Calculated properties

B8Rh18Zn11 [#127] by r²SCAN => real part ε_1 of the complex permittivity for 633 nm light -0.22, imaginary relative permittivity (2nk) at 633 nm 17